crystal	system	functional	remark	result
wurtzite AlN	defect pair of substitutional Ca on the Al site and substitutional Ca on the Al site, most stable geometry for each charge state	HSE06	not checked against measurements	change in formation energy at a hydrostatic volume change of -1.5% (charge -1, Fermi level at the valence band top) 494 meV; change in formation energy at a hydrostatic volume change of +1.5% (charge -1, Fermi level at the valence band top) -487 meV; change in formation energy at -2% biaxial strain in the (001) plane (charge -1, Fermi level at the valence band top) 1351 meV; change in formation energy at +2% biaxial strain in the (001) plane (charge -1, Fermi level at the valence band top) -1439 meV; change in formation energy at -1% strain under uniaxial stress along [100] in the most favourable orientation (charge -1, Fermi level at the valence band top) 240 meV; change in formation energy at +1% strain under uniaxial stress along [100] in the most favourable orientation (charge -1, Fermi level at the valence band top) -267 meV
initially bare cubic TaN(100), then modified (N replaced by O: 5.2 per nm²)	recoil ejection of O from the surface, T = 0 K, cell area A = 0.77 nm², outward recoil ⊥ surface, outermost O bound to 2 substrate Ta atoms	r²SCAN molecular dynamics	not checked against measurements; r2SCAN probably overstates the slab's magnetism	threshold recoil energy 8.87 eV; ratio of the threshold recoil energy to the frozen-atom removal energy 1.08